With r2SCAN meta-GGA, we obtain for intermetallic SrAg$_{4}$Bi (F$\bar{4}$3m) a daylight through a 10 nm film of 19 % and a mean interband ε2 from 800 to 2500 nm of 19.
With r²SCAN+U, we obtain for rubidium iron iridium oxide (RbFeIrO$_{6}$) (C2) a formation energy of -1.10 eV per atom.
Calculations on bismuth iron iridium oxide (Bi$_{2}$FeIrO$_{8}$) (Cmmm) with r²SCAN+U (remark: metallic, and in good metals electrons carry most of the heat) yield a bulk over shear modulus of 2.14, a longitudinal sound speed of 5.25 km/s, a transverse sound speed of 2.81 km/s, a mean sound speed of 3.14 km/s, a Debye temperature of 401 K and a minimum lattice thermal conductivity of 1.1 W/(m K).
With r2SCAN meta-GGA, we obtain for intermetallic ErPtSn (P$\bar{6}$2m) a permittivity at 633 nm (ε1) of 4.1 and a permittivity at 633 nm (ε2) of 23.